fluorinated monoclinic HfO2(-111), with 18.3 F per nm², one impact of a neutral 50 eV Ar atom, incident along the normal, on a line that passes 1.88 Å from F 1.8 Å above the top and 1.18 Å from F 1.2 Å above the top, slab at 0 K, depths below the host's highest atom, negative above it | r2SCAN molecular dynamics (remark: one trajectory, not a mean) | gain in potential energy (at 30.8 fs) 18.67 eV | gain in potential energy (at 151.4 fs) 28.51 eV | gain in potential energy (at 271.1 fs) 22.12 eV | gain in potential energy (at 325.1 fs) 20.15 eV | gain in potential energy (at 397.1 fs) 18.79 eV | gain in potential energy (at 439.1 fs) 17.27 eV
ordered Ga₀.₇₅Al₀.₂₅P (space group No. 215), copper dopant on a gallium site, an ordered alloy | DFT-r2SCAN (remark: this charge state isn't settled) | distance from the Cu atom to its nearest neighbour, P (charge 0) 2.27 Å | displacement of the Cu atom from the lattice site (charge 0) 0.08 Å
interstitial F at the Σ3 (112)[1-10] symmetric tilt grain boundary in fluorite CoSi2, 0.96 solute atoms per nm² | RPBE (remark: not checked against measurements) | segregation energy from the same sort of site in bulk CoSi2 (negative if bound) (most stable site) -1.31 eV
SiBrCl(ads) → SiCl(ads) + Br(ads) on clean Si-terminated ZrSi₂(021), axes c < a < b | rev-vdW-DF2 (remark: not checked against measurements) | reaction energy (each species adsorbed separately) -0.95 eV
molybdenite (molybdenum disulfide) (space group No. 194), oxygen dopant on a sulfur site complexed with a selenium dopant on a sulfur site, 2H polytype, at the measured lattice, charge 0, atom: O with 3 Mo at 2.06 to 2.07 Å, part of the defect | PBEsol ΔSCF on r2SCAN geometries (remark: such values missed their lab check) | core-level O 1s binding-energy shift (relative to O on S's site at charge 0) 0.01 eV
fluorinated monoclinic HfO2(-111), with 18.3 F per nm², reaction Hf* + 4 F* + 2 PMe3(g) → Hf vacancy + HfF4(PMe3)2(g) at a top Hf atom (originally bonded to 6 F; already out on the surface, 6.3 Å from its lattice site), in a rebuilt form of the surface, 1.31 nm² cell | r2SCAN+rVV10 (remark: not checked against measurements; the surface has many rebuilt forms, and lower ones may exist; the surface is metastable, as it has a lower form) | overall reaction energy per atom removed 0.82 eV
α-cristobalite SiO2(101) with 4.9 single silanols per nm², band of the bend of CH bonded to two O (the lower in wavenumber of 2 such; one mode per cell) at the reacting site after the step O-HfCl3* + HCOOH → O-HfCl2(O2CH)* + HCl (earlier: HfCl4 binds at O-H and loses Cl as HCl), 1.6 nm² cell | rev-vdW-DF2 (remark: not checked against measurements; the product may have lower forms) | infrared intensity (per cell, field normal to the surface) 0.3 km/mol
In-Ga-Zn oxide (amorphous, 1:3:6 metal atomic ratio), Ga atom (bonded to 4 O; 3.55 Å from the defect) at interstitial H (charge +1; as a hydroxyl; nearest metals Ga at 2.2 Å, Zn at 2.3 Å, Zn at 2.3 Å, Zn at 2.7 Å and Zn at 2.8 Å) | HSE06 on r2SCAN geometries (remark: such values missed their lab check; a learned potential made the glass; includes a lasting rearrangement of the glass) | quadrupole coupling C_Q of ⁷¹Ga 17.8 MHz
amorphous Ga-Zn mixed oxide with a molar Ga-to-Zn ratio of 5:1, Ga atom (bonded to 4 O; 3.53 Å from the defect) at an O vacancy holding one H (charge +1; as H on metal; the missing O was bonded to 3 Ga; nearest metals Ga at 1.8 Å, Ga at 2.3 Å, Ga at 3.1 Å, Zn at 3.1 Å and Ga at 3.5 Å) | DFT-r2SCAN (remark: not checked against measurements; a learned potential made the glass; without the cell's charged background, about 0.2 eV higher per unit of positive charge; with the core hole its sign may differ) | initial-state Ga 1s binding-energy shift (relative to its element's mean in the defect-free film) 0.15 eV | initial-state Ga 1s binding-energy shift (relative to the same atom without the defect) -0.12 eV
a regular Si-O bond near the interface of orthorhombic Hf0.5Zr0.5O2(100) on amorphous SiO2, 0.6 Å into the amorphous SiO2 from interface 1, total charge 0, reaction: among the atoms of Si-O + NH3, a step that breaks Hf-O, Hf-O and N-H and forms Hf-O and O-H | r2SCAN + harmonic transition-state theory (remark: one path at one site in one model; a more direct path may be much lower; only H's modes are counted, with one too many at the saddle; no tunnelling; not checked against measurements) | kinetic isotope effect on the forward rate, hydrogen over deuterium (at 125 °C) 1.5 | kinetic isotope effect on the forward rate, hydrogen over deuterium (at 400 °C) 1.2 | kinetic isotope effect on the reverse rate, hydrogen over deuterium (at 125 °C) 1.0 | kinetic isotope effect on the reverse rate, hydrogen over deuterium (at 400 °C) 0.9
Si(111)–OH at 100% coverage of the Si atop sites, band of the bend of OH bonded to Si (mixed with the motion of the slab's own bonds; Si-O stretch of OH bonded to Si; 8 modes per cell) at the reacting site before the step O-H* + HfCl4 → O-HfCl3* + HCl, 1.2 nm² cell | DFT-PBEsol (remark: not checked against measurements; an idealized termination; rough, from few k-points) | infrared intensity (per cell, summed over both in-plane directions) 690 km/mol
polar Pca2₁ ZrO₂ with anion-site C at 1.56% and charge-compensating O vacancies at 1.56% of the O sites, stress-free, Zr32CO62 cell | DFT-PBEsol (remark: not checked against measurements) | mean optical permittivity 5.68
In-Ga-Zn oxide (amorphous, 1:2:1 metal atomic ratio), O atom (bonded to 1 In, 1 Ga and 1 Zn at 1.81 to 2.11 Å) (the lower in coupling of 2 such), defect-free, quenched sample 7 | DFT-r2SCAN (remark: such values missed their lab check; a learned potential made the glass) | quadrupole coupling C_Q of ¹⁷O -3.63 MHz | field-gradient asymmetry η 0.50
bare (101) surface of anatase TiO₂, C atom (bonded to O and 2 C) of intact adsorbed hexafluoroacetylacetone (enol), coverage 0.86 per nm² | r2SCAN on r2SCAN+rVV10 geometries (remark: at best metastable, as a reacted form is lower) | Bader charge of C (ground state) 0.51 e | Bader charge of C (with the core hole, counting its charge) -0.51 e | adsorbate's gain of Bader electrons with the core hole (which overstates the charge transfer) 0.25
H_i in the interfacial region of HfSiO₄ on Si(001), 0.2 Å into the amorphous HfSiO4 from interface 1, the upper (001) face of Si against HfSiO4, bonded to 1 Hf + 1 Si at charge +1, bonded to 1 Si at charge -1 | DFT-HSE06 (remark: one site in one model; one charge is only metastable; includes a wider rearrangement of the stack; not converged with the cell's size; this method missed its lab check) | transition level above valence band of Si (+1/-1) 1.23 eV | transition level below conduction band of Si (+1/-1) -0.11 eV | transition level above valence band of amorphous HfSiO4 (+1/-1) 3.99 eV | transition level below conduction band of amorphous HfSiO4 (+1/-1) 1.91 eV
a single Bi adatom on bare β-Mo2N(001) | rev-vdW-DF2 (remark: the same calculation in r2SCAN+rVV10 missed its lab check on metal adatoms) | adsorption energy from the free atom (negative if bound) -4.288 eV
thermal atomic layer deposition of MoSi₂ from MoF₆ followed by SiH₃CH₃ on the Mo/Si-terminated (110) surface of tetragonal MoSi₂, doses: 10 Pa for 2 s then 100 Pa for 10 s, with 5 s purges | a mean-field microkinetic model on RPBE//rev-vdW-DF2 (worse than guessing on published processes) (remark: this model missed its lab check; saturation is unsure, as dense layers rebuild the surface; no growth of MoSi2, with solid C favoured; that may be false, as this functional puts deposition too far uphill) | net Mo growth per cycle (100 °C) 0.14 atoms/nm² | net Si growth per cycle (100 °C) 0.00 atoms/nm² | net Mo growth per cycle (200 °C) 0.00 atoms/nm² | net Si growth per cycle (200 °C) 0.020 atoms/nm² | net Mo growth per cycle (300 °C) 0.00 atoms/nm² | net Si growth per cycle (300 °C) 0.00 atoms/nm²
rhombohedral LaAlO3 (space group R-3c), Br migration by the interstitial mechanism, path: the lowest for long-range travel, charge +1 | DFT-HSE06 (remark: an unconfirmed saddle; not checked against measurements) | migration barrier 1.92 eV
indium phosphide, oxygen dopant on a phosphorus site complexed with a phosphorus-on-indium antisite, charge +3, C3v symmetry, local vibrational mode: the 2nd highest of 5 found about its light atoms, 2-fold degenerate | PBEsol at r2SCAN's lattice | harmonic wavenumber (64-site cell, one k-point) 404 cm-1
reaction Al(N(CH3)2)2(acac)* → Al(N(CH3)2)(acac)* + N(CH3)2* on Al-terminated NiAl(100), acac: acetylacetonate | r2SCAN+rVV10//rev-vdW-DF2 (remark: this method puts whole depositions too far uphill) | reaction energy (each species adsorbed separately) -0.31 eV
gas-phase abstraction Mo((CH3)3CN)2(N(CH3)2)2 + CH3 → Mo((CH3)3CN)2(CH3NCH2)(N(CH3)2) + CH4 | transition-state theory with Eckart tunneling on ωB97M-V//ωB97X-D3(BJ) (remark: not checked against measurements) | log10 of the reaction probability per collision (100 °C, high-pressure limit) -8.6 | log10 of the reaction probability per collision (200 °C, high-pressure limit) -7.8 | log10 of the reaction probability per collision (300 °C, high-pressure limit) -7.3 | log10 of the reaction probability per collision (400 °C, high-pressure limit) -6.9
calcium disilicide (space group No. 166), interstitial chlorine atom complexed with a vacant silicon site, vacancy on the 6c Si site whose nearest neighbor is Si at 2.38 Å | DFT-r2SCAN (remark: not checked against measurements) | formation energy relative to that of Cl's most stable site (extreme Ca-rich limit, where a native defect costs no energy) 0.00 eV | formation energy relative to that of Cl's most stable site (extreme Si-rich limit, where a native defect costs no energy) 1.42 eV | formation energy relative to that of Cl's most stable site (chemical potentials midway between their two extremes) 0.00 eV
(0001) face of AlN with three quarters of its outermost aluminum atoms bound to OH and the remainder to H₂O, C atom (in C2H8N, which has no bond to the surface; bonded to 3 H and N; one of 2 alike) of reacted HNMe2 (turned into C2H8N (with H from the slab, with no bond to the surface)), coverage 1.00 per nm² | HSE06 ΔSCF on r2SCAN+rVV10 geometries (remark: its lab check passed, but had no case like this; the slab has an unscreened polarization field; the surface is metastable, as it has a lower form; the slab's own field lowers the top's lines by roughly 0.55 eV against the substrate's; other products may be lower) | core-level C 1s binding energy (from the vacuum level of the adsorbate-free surface, calibrated to one measured line) 291.79 eV
adsorbate-free Al(111), reaction Ta(NMe2)5 → Ta(NMe2)4* + NMe2* (dissociative adsorption), 1.10 nm² cell | RPBE//r2SCAN+rVV10 (remark: not checked against measurements; a structure isn't fully relaxed) | reaction energy (from the separated reactants to the product) 0.60 eV
bare (111) surface of cubic bixbyite In₂O₃, surface In atom (bonded to 5 O, and to O of the adsorbate; 1.1 Å below the adsorbate-free surface's top heavy atom) beside intact adsorbed MoO2Cl2, coverage 0.56 per nm² | PBEsol ΔSCF on r2SCAN+rVV10 geometries (remark: its lab check passed, but had no case like this; at best metastable, as a reacted form is lower) | core-level In 3d5/2 binding-energy shift (relative to the substrate's own line) 0.48 eV
amorphous In-Ga mixed oxide with a molar In-to-Ga ratio of 1:2, Ga atom (with a share of the trapped electrons; neighbours O at 1.87, 1.89 and 1.91 Å; nearest metal In at 2.67 Å; 1.78 Å from the defect) at an O vacancy (charge 0; the missing O was bonded to 1 In and 2 Ga; nearest metals In at 1.7 Å, Ga at 1.8 Å, Ga at 2.8 Å, Ga at 3.1 Å and In at 3.3 Å) | HSE06 on r2SCAN geometries (remark: such values missed their lab check; a learned potential made the glass; includes a lasting rearrangement of the glass) | quadrupole coupling C_Q of ⁷¹Ga -16.9 MHz | field-gradient asymmetry η 0.80
gallium arsenide, nitrogen dopant on an arsenic site complexed with an oxygen dopant on an arsenic site, charge +1, Cs symmetry | RPBE at r2SCAN's lattice | bond length N-Ga (the shortest at the defect, 64-site cell, one k-point) 1.986 Å | mean distance from O to 3 Ga neighbours (for the defect's O, 64-site cell, one k-point) 2.033 Å
hydroxylated rutile SnO2(110), with 4.7 terminal OH and 4.7 bridging OH per nm², reaction O-H* + Hf(NMe2)4 → O-Hf(NMe2)3* + HNMe2 (first ligand exchange), 1.29 nm² cell | HSE06-D3(BJ)//r2SCAN+rVV10 (remark: not checked against measurements; charge probably enters the slab's conduction band, so it's sensitive to the k-mesh and method; sensitive to the slab's thickness) | reaction energy (from the separated reactants to the separated products) -1.91 eV | desorption energy of the gaseous product 0.33 eV
In-Ga-Zn oxide (amorphous, 1:4:1 metal atomic ratio), O atom (neighbours Ga at 1.83 Å (which has 4 O), Ga at 1.92 Å (5 O), In at 2.12 Å (6 O); 3.65 Å from the defect) at an O vacancy (charge 0; the missing O was bonded to 1 In and 2 Ga; nearest metals In at 1.2 Å, Ga at 1.6 Å, Ga at 3.2 Å, Ga at 3.3 Å and Ga at 3.4 Å) | HSE06 ΔSCF on r2SCAN geometries (remark: not checked against measurements; a learned potential made the glass; includes a lasting rearrangement of the glass) | core-level O 1s binding-energy shift (relative to its element's mean in the defect-free film) 0.16 eV
ordered Mg₀.₅Zn₀.₅O (space group No. 26), platinum dopant on a zinc site, an ordered alloy | r2SCAN with HSE06 band edges | highest stable charge 2 e
arsenic triselenide (space group No. 12), rhenium dopant on an arsenic site, on the 4i site with 6 Se neighbours at a mean 2.68 Å | r2SCAN+rVV10 (remark: this charge state isn't settled) | Bader charge of the Re atom (defect charge +4) 1.09 e | Bader charge of the Re atom (defect charge -2) 0.73 e
Ir(CH₂CHCH₂)(CO)₃–purge–SiH₂I₂–purge sequence for thermal ALD of IrSi on the Si-terminated IrSi(011) substrate (lattice constants b < a < c), doses: 10 Pa for 2 s then 100 Pa for 10 s, with 5 s purges | a mean-field microkinetic model on optB88-vdW//rev-vdW-DF2 (worse than guessing on published processes) (remark: this model missed its lab check; growth from the precursor alone may be false; the model has no sink for the precursor's carbon, so any that stays limits growth; some by-products' volatility is assumed; no growth of IrSi, with solid SiO2 favoured; that may be false, as this functional puts deposition too far uphill) | net Ir growth per cycle (200 °C) 0.15 atoms/nm² | net Si growth per cycle (200 °C) 0.25 atoms/nm²